Computed values

4H-silicon carbide in P6<sub>3</sub>mc, P-vacancy pair (PSi–VC), most favourable atomic arrangement for each defect charge
functional: HSE06 hybrid DFT
remark: its two charges lie on unlike sites or axes; not checked against measurements
donor level (1+/0) above E<sub>v</sub>: 2.15 eV
pressure dependence of the (+1/0) level above E<sub>V</sub>, d(E<sub>T</sub> − E<sub>V</sub>)/dP: -1 meV/GPa
pressure coefficient of the (+1/0) transition level relative to the conduction band, as depth below the CBM: 3 meV/GPa

self-trapped holes (a peroxide at charge +2) in amorphous In-Ga-Zn oxide (In:Ga:Zn = 1:1:2), mean over sites at the top of the valence band
functional: HISS
remark: a learned potential made the glass; not checked against measurements, and a related check on crystals missed
transition level (2+/0) below E<sub>c</sub>: 2.33 eV
transition level (2+/0) above E<sub>v</sub>: 1.07 eV